DFT results

* SnGe6Si [Cm], neutral Sn vacancy (next to 2 Ge and 2 Si), 32-atom cell, from the pure elements: revTPSS (remark: doubtful: it includes the strain energy of another functional's geometry) E_f 2.48 eV
* Au₈Zn₂Sn [C2/m]: PBEsol min. internuclear distance 2.675 Å
* Cs₂MgI₄ [I4/mmm]: PBEsol arithmetic mean of the Voigt and Reuss shear moduli 5.28 GPa, VRH Young's modulus 14.00 GPa, C11 26.55 GPa, C12 5.55 GPa, C13 7.63 GPa, C33 26.15 GPa
* ZrAl₈B₁₈ [C2/c], intermediate pair: PBEsol electronic density of states near the Fermi level (within about 0.4 eV) 0.142 states/eV per atom, energy of the pair relative to the two isolated defects 0.110 eV
* CrCo5 [Amm2], (010) surface, 6.1 Å film: PBEsol (remark: doubtful) work function 4.53 eV
* Hf₃BSe₃ [P2₁/m]: PBEsol heat of formation -1.20 eV atom⁻¹
* Ti₂RuSi₂ [P4/mbm], (100) surface, 9.2-Å-thick slab: r2SCAN electronic density of states near the Fermi level (within about 0.2 eV) 0.647 states/eV per atom
* CsSnSb [C2/m], neutral V_Sn, supercell size: 36 atoms, reference: pure elements: HSE06 (remark: doubtful: it includes the strain energy of another functional's geometry) E_f 0.95 eV
* CoAsS [Pmn2₁], Cl_S, 1 of 8 replaced: LDA electronic density of states near the Fermi level (within about 0.4 eV) 0.329 states/eV per atom
* Zr5Se4 [I4/m], (001) surface, 3.6 Å film: r2SCAN IP 3.60 eV
* Heusler ErPd₂Sn, (110) surface, 9.4-Å-thick slab: PBEsol electronic density of states near the Fermi level (within about 0.2 eV) 2.256 states/eV per atom, spin polarisation in the vicinity of the Fermi level -78.01 %, highest spin magnetic moment among all atomic sites 2.570 μB
* Ga₂Te₄Se [C2/m]: r²SCAN+D4 (remark: doubtful: the cell and its end members may not have kept one structure) ΔE_mix vs. C2/m Ga₂Se₅ and C2/m Ga₂Te₅ 61.31 meV/atom